DFT results

Li<sub>2</sub>Bi<sub>2</sub>GaO<sub>10</sub>H<sub>5</sub> (P1, no. 1) was studied in HSE06, where its theoretical minimum vertical gap between the valence and conduction bands equals 3.19 eV.
Sr<sub>3</sub>As<sub>4</sub>Te<sub>4</sub> (Pmn2<sub>1</sub>, no. 31) was studied in r2SCAN+rVV10, where its bulk modulus equals 31 GPa.
Within r²SCAN, Bi<sub>6</sub>PbBa<sub>5</sub>O<sub>17</sub>F (P1, no. 1) is found to have a formation energy from the elements of -1.92 eV/atom.
Within r²SCAN, chalcopyrite silver indium diselenide (I-42d, no. 122) is found to have a high-frequency dielectric constant ε<sub>∞</sub> (r2SCAN) of 8.45. As measured, it has an electronic permittivity of 7.2 (chalcopyrite).